DFT results

Task: estimate the transition-state theory on rev-vdW-DF2//r²SCAN+rVV10 result for H2 adsorbed on a full inhibitor layer of 1,3-dimethylimidazol-2-ylidene (bound by IMe → C5H7N2* + ½ H2; 3.4 per nm²) on clean copper (111) surface (1.48 nm² cell) (remark: r2SCAN+rVV10 missed its lab check on layers' densities and losses).
Answer: log10 of the first-order rate constant for molecular desorption in s⁻¹ at 150 °C 12.6, log10 of the first-order rate constant for molecular desorption in s⁻¹ at 250 °C 12.5, log10 of the first-order rate constant for molecular desorption in s⁻¹ at 350 °C 12.5 and log10 of the first-order rate constant for molecular desorption in s⁻¹ at 450 °C 12.4

Q: What does transition-state theory on r²SCAN+rVV10 give for Mo(CO)6 adsorbed on a full inhibitor layer of butanethiol (bound by BuSH → C4H9S* + ½ H2; 5.6 per nm²), less one molecule per cell, on clean TiN (100) facet (1.78 nm² cell) (remark: not checked against measurements; the reference layer relaxed to a lower form; with estimated vibrations)?
A: The log10 of the first-order rate constant for molecular desorption in s⁻¹ at 150 °C is 12.9.